[r²SCAN+rVV10] uncharged 180° domain wall in an SnS-type monolayer of Sn2STe (Sn and S above, Sn and Te below), initial wall position between rows, 6-cell supercell containing two walls (remark: not checked against measurements; the wall may be at a saddle, and functionals differ widely): wall energy (negative if stripes are preferred) = 51.08 meV/Å, peak polar displacement between the walls as a share of the uniform layer's = 0.94